Simulation summary

r2SCAN meta-GGA predicts that a Ga atom (bonded to 4 O; 2.38 Å from the defect) at interstitial H (charge -1; as a hydroxyl; nearest metals Zn at 2.2 Å, Ga at 2.4 Å, Ga at 2.6 Å, In at 2.7 Å and Ga at 3.1 Å) in non-crystalline InGaZnO$_{4}$ (remark: not checked against measurements; a learned potential made the glass; the structure isn't a minimum in HSE06; metals trap two of the electrons, and in HSE06 such forms are almost never as stable as charge +1; includes a lasting rearrangement of the glass; without the cell's charged background, about 0.2 eV higher per unit of positive charge; with the core hole its sign may differ) has an initial-state Ga 1s core-level binding energy shift relative to the Ga average in the defect-free film of -0.06 eV and an initial-state Ga 1s core-level shift (CLS) from the same atom's binding energy in the pristine structure of 0.12 eV.